DFT results

compound, symmetry, system, method, remark, result
Au1 Hf1 In1(11-20) surface, "P-6m2, #187", 9.3 Å film, r²SCAN+rVV10, doubtful, density of states within about 0.2 eV of the Fermi energy 0.630 states/eV per atom
Mn2 Sb1 Ti1, "Fm-3m, #225", -, PBEsol+SOC, -, density of states within about 0.2 eV of the Fermi energy 0.738 states/eV per atom; highest spin magnetic moment among all atomic sites 0.600 Bohr magnetons; maximum magnitude of the site-projected orbital moment 0.018 Bohr magnetons
C2 Ti1 V2, "R-3m, #166", -, HSE03, -, density of states within about 0.2 eV of the Fermi energy 0.263 states/eV per atom
Au1 Ta2(010) surface, "Fmmm, #69", 10.6 Å film, r²SCAN, -, density of states within about 0.2 eV of the Fermi energy 0.800 states/eV per atom
Au2 Cu1(010) surface, "Pnma, #62", 4.0 Å film, r²SCAN, doubtful, density of states within about 0.2 eV of the Fermi energy 0.289 states/eV per atom
MgTi5, P-6m2, -, PBEsol, -, density of states within about 0.2 eV of the Fermi energy 1.025 states/eV per atom
Cu1 Nb2 Si2(100) surface, "Immm, #71", 3.7 Å film, WC, -, density of states within about 0.2 eV of the Fermi energy 1.123 states/eV per atom
Hf2ZrNbN4, I-4m2, "(100) surface, 9.0 Å film", PBEsol, -, density of states within about 0.2 eV of the Fermi energy 0.409 states/eV per atom
IrPdGe2, Pmn21, -, OFR2, -, density of states within about 0.2 eV of the Fermi energy 0.182 states/eV per atom
Zr4SnC2Se, P-6m2, -, HSE06, -, density of states within about 0.2 eV of the Fermi energy 0.311 states/eV per atom
Ir3 Mg2 Sb1(10-10) surface, "P-3m1, #164", 3.8 Å film, r²SCAN+SOC, -, density of states within about 0.2 eV of the Fermi energy 0.907 states/eV per atom
Pt3 Se1 Te5(10-10) surface, "P31m, #157", 18.1 Å film, r²SCAN, -, density of states within about 0.2 eV of the Fermi energy 0.315 states/eV per atom